DFT-r2SCAN predicts that Na2Al(CO3)(PO4) (space group P21/m) has a conduction-band effective mass of 0.59 mₑ.
DFT-r2SCAN gives Li2BaAsH (space group Cmcm) a conduction-band effective mass of 0.47 mₑ.
r2SCAN+rVV10 predicts that K2TiSb2S6 (space group C2/m) has a conduction-band effective mass of 3.30 mₑ.
r2SCAN+U gives RbCuFe(PO4)2 (space group P21/c) a conduction-band effective mass of 41.00 mₑ.
DFT-HSE06 predicts that Ti2S3 (space group C2/m) has a conduction-band effective mass of 0.59 mₑ.
r2SCAN+rVV10 gives Na3TmBr6 (space group C2) a conduction-band effective mass of 1.60 mₑ.
r2SCAN+rVV10 gives CsRb2PbBr5 (space group Immm) a conduction-band effective mass of 0.29 mₑ.
r2SCAN+rVV10 gives C11H10Br2O3 (space group P21) a conduction-band effective mass of 3.80 mₑ.
DFT-r2SCAN gives Na2Li2B2O5 (space group Cmcm) a conduction-band effective mass of 0.57 mₑ.
r2SCAN+rVV10 gives Tl3LaNd2Te6 (space group C2/m) a conduction-band effective mass of 0.64 mₑ.
DFT-r2SCAN gives ZnCoON (space group P4/nmm) a conduction-band effective mass of 2.80 mₑ.
r2SCAN+rVV10 gives DyIBr2 (space group C2/m) a conduction-band effective mass of 0.84 mₑ.